With r²SCAN, we obtain for tetragonal LaTi2GaC (space group P4/mmm) an enthalpy of formation of -0.29 eV/atom. With DFT-LDA, we obtain for tetragonal Mg4ZnSn (space group P4/mmm) an enthalpy of formation of -0.06 eV/atom.